DFT results

r²SCAN predicts that a magnesium-on-indium substitution (site 3 of 3) in AgIn₅ intermetallic (P4/mmm, no. 123) (1 out of 20) has a substitutional energy of -0.41 eV.